Calculated properties

| Formula | Symmetry | System | Theory | Result |
|---|---|---|---|---|
| PbBi3 | C2/m | - | r²SCAN+rVV10 | bulk modulus 32 GPa |
| InAl3Sb4 | P3m1 | (11-20) surface | r²SCAN+rVV10 | ionization potential 5.10 eV |